Within DFT (PBEsol), Ru2Ge (Pnma) is found to have a transverse speed of sound in a polycrystal of 3.007 km/s and an elastic Debye temperature of 420.7 K.